Calculated properties

## gaseous CoCp(CO), name: carbonyl(cyclopentadienyl)cobalt
binary-encounter-Bethe (BEB) theory on G0W0 levels//ωB97X-D3(BJ) results
remark: not checked against measurements
total electron impact ionisation cross-section at 8 eV: 0.0441 Å²
total electron impact ionisation cross-section at 10 eV: 0.664 Å²
total electron impact ionisation cross-section at 12 eV: 1.49 Å²
total electron impact ionisation cross-section at 15 eV: 3.10 Å²
total electron impact ionisation cross-section at 20 eV: 6.58 Å²
total electron impact ionisation cross-section at 30 eV: 12.1 Å²

## gaseous SnBr, name: tin monobromide
binary-encounter-Bethe (BEB) theory on G0W0 levels//ωB97X-D3(BJ) results
remark: not checked against measurements
total electron impact ionisation cross-section at 8 eV: 0.257 Å²
total electron impact ionisation cross-section at 10 eV: 0.791 Å²
total electron impact ionisation cross-section at 12 eV: 1.87 Å²
total electron impact ionisation cross-section at 15 eV: 3.72 Å²
total electron impact ionisation cross-section at 20 eV: 6.18 Å²
total electron impact ionisation cross-section at 30 eV: 8.64 Å²

## gaseous Ru(dmae), name: (2-dimethylaminoethoxo)ruthenium
binary-encounter-Bethe (BEB) theory on G0W0 levels//ωB97X-D3(BJ) results
remark: not checked against measurements; a ground state's spin is unsure
total electron impact ionisation cross-section at 8 eV: 1.57 Å²
total electron impact ionisation cross-section at 10 eV: 3.27 Å²
total electron impact ionisation cross-section at 12 eV: 5.10 Å²
total electron impact ionisation cross-section at 15 eV: 7.95 Å²
total electron impact ionisation cross-section at 20 eV: 13.1 Å²
total electron impact ionisation cross-section at 30 eV: 20.0 Å²

## gaseous Ta(OH)2, name: dihydroxotantalum
binary-encounter-Bethe (BEB) theory on G0W0 levels//ωB97X-D3(BJ) results
remark: not checked against measurements; a ground state's spin is unsure
total electron impact ionisation cross-section at 8 eV: 0.422 Å²
total electron impact ionisation cross-section at 10 eV: 1.45 Å²
total electron impact ionisation cross-section at 12 eV: 2.31 Å²
total electron impact ionisation cross-section at 15 eV: 3.78 Å²
total electron impact ionisation cross-section at 20 eV: 5.88 Å²
total electron impact ionisation cross-section at 30 eV: 8.39 Å²

## gaseous Ir(MeCp)(C4H6), name: (butadiene)(methylcyclopentadienyl)iridium
binary-encounter-Bethe (BEB) theory on G0W0 levels//ωB97X-D3(BJ) results
remark: not checked against measurements
total electron impact ionisation cross-section at 8 eV: 0.206 Å²
total electron impact ionisation cross-section at 10 eV: 1.82 Å²
total electron impact ionisation cross-section at 12 eV: 3.96 Å²
total electron impact ionisation cross-section at 15 eV: 7.97 Å²
total electron impact ionisation cross-section at 20 eV: 15.3 Å²
total electron impact ionisation cross-section at 30 eV: 25.5 Å²

## gaseous Co(CO)(NO)(py), name: carbonyl(nitrosyl)(pyridine)cobalt
binary-encounter-Bethe (BEB) theory on Hartree-Fock orbitals with an ωB97M-V threshold results
remark: not checked against measurements; its ionization threshold is unsure; spin-contaminated
total electron impact ionisation cross-section at 8 eV: 0.220 Å²
total electron impact ionisation cross-section at 10 eV: 0.642 Å²
total electron impact ionisation cross-section at 12 eV: 1.23 Å²
total electron impact ionisation cross-section at 15 eV: 2.54 Å²
total electron impact ionisation cross-section at 20 eV: 5.46 Å²
total electron impact ionisation cross-section at 30 eV: 11.0 Å²

## gaseous Ir(allyl)(CO)2, name: (allyl)dicarbonyliridium
binary-encounter-Bethe (BEB) theory on G0W0 levels//ωB97X-D3(BJ) results
remark: not checked against measurements
total electron impact ionisation cross-section at 8 eV: 0.00221 Å²
total electron impact ionisation cross-section at 10 eV: 0.674 Å²
total electron impact ionisation cross-section at 12 eV: 1.98 Å²
total electron impact ionisation cross-section at 15 eV: 4.07 Å²
total electron impact ionisation cross-section at 20 eV: 8.33 Å²
total electron impact ionisation cross-section at 30 eV: 14.7 Å²

## gaseous V(NMe2), name: (dimethylamido)vanadium
binary-encounter-Bethe (BEB) theory on G0W0 levels//ωB97X-D3(BJ) results
remark: not checked against measurements
total electron impact ionisation cross-section at 8 eV: 0.432 Å²
total electron impact ionisation cross-section at 10 eV: 1.47 Å²
total electron impact ionisation cross-section at 12 eV: 2.50 Å²
total electron impact ionisation cross-section at 15 eV: 4.11 Å²
total electron impact ionisation cross-section at 20 eV: 7.06 Å²
total electron impact ionisation cross-section at 30 eV: 10.9 Å²

## gaseous Zn(Me-amd)2, name: bis(N,N'-dimethylacetamidinato)zinc
binary-encounter-Bethe (BEB) theory on G0W0 levels//ωB97X-D3(BJ) results
remark: not checked against measurements
total electron impact ionisation cross-section at 8 eV: 0.213 Å²
total electron impact ionisation cross-section at 10 eV: 1.13 Å²
total electron impact ionisation cross-section at 12 eV: 2.63 Å²
total electron impact ionisation cross-section at 15 eV: 5.73 Å²
total electron impact ionisation cross-section at 20 eV: 12.8 Å²
total electron impact ionisation cross-section at 30 eV: 23.1 Å²

## gaseous Ni(CO)(CNMe), name: carbonyl(methyl isocyanide)nickel
binary-encounter-Bethe (BEB) theory on G0W0 levels//ωB97X-D3(BJ) results
remark: not checked against measurements
total electron impact ionisation cross-section at 8 eV: 0.546 Å²
total electron impact ionisation cross-section at 10 eV: 1.34 Å²
total electron impact ionisation cross-section at 12 eV: 2.03 Å²
total electron impact ionisation cross-section at 15 eV: 3.18 Å²
total electron impact ionisation cross-section at 20 eV: 5.84 Å²
total electron impact ionisation cross-section at 30 eV: 10.0 Å²

## gaseous Ru(allyl)2(cod), name: bis(allyl)(1,5-cyclooctadiene)ruthenium
binary-encounter-Bethe (BEB) theory on G0W0 levels//ωB97X-D3(BJ) results
remark: not checked against measurements
total electron impact ionisation cross-section at 8 eV: 0.138 Å²
total electron impact ionisation cross-section at 10 eV: 1.92 Å²
total electron impact ionisation cross-section at 12 eV: 4.56 Å²
total electron impact ionisation cross-section at 15 eV: 10.2 Å²
total electron impact ionisation cross-section at 20 eV: 20.4 Å²
total electron impact ionisation cross-section at 30 eV: 34.7 Å²

## gaseous TiCp2Me, name: bis(cyclopentadienyl)(methyl)titanium
binary-encounter-Bethe (BEB) theory on G0W0 levels//ωB97X-D3(BJ) results
remark: not checked against measurements
total electron impact ionisation cross-section at 8 eV: 0.126 Å²
total electron impact ionisation cross-section at 10 eV: 1.25 Å²
total electron impact ionisation cross-section at 12 eV: 3.05 Å²
total electron impact ionisation cross-section at 15 eV: 6.76 Å²
total electron impact ionisation cross-section at 20 eV: 13.6 Å²
total electron impact ionisation cross-section at 30 eV: 23.4 Å²

## gaseous HfCp(OMe)2, name: (cyclopentadienyl)dimethoxohafnium
binary-encounter-Bethe (BEB) theory on G0W0 levels//ωB97X-D3(BJ) results
remark: not checked against measurements
total electron impact ionisation cross-section at 8 eV: 0.690 Å²
total electron impact ionisation cross-section at 10 eV: 1.50 Å²
total electron impact ionisation cross-section at 12 eV: 3.09 Å²
total electron impact ionisation cross-section at 15 eV: 5.88 Å²
total electron impact ionisation cross-section at 20 eV: 11.6 Å²
total electron impact ionisation cross-section at 30 eV: 19.6 Å²

## gaseous Ru(CO)3(tBu-dad), name: tricarbonyl(1,4-di-tert-butyl-1,4-diazabutadiene)ruthenium
binary-encounter-Bethe (BEB) theory on Hartree-Fock orbitals with an ωB97M-V threshold results
remark: not checked against measurements
total electron impact ionisation cross-section at 8 eV: 0.633 Å²
total electron impact ionisation cross-section at 10 eV: 1.31 Å²
total electron impact ionisation cross-section at 12 eV: 2.28 Å²
total electron impact ionisation cross-section at 15 eV: 4.87 Å²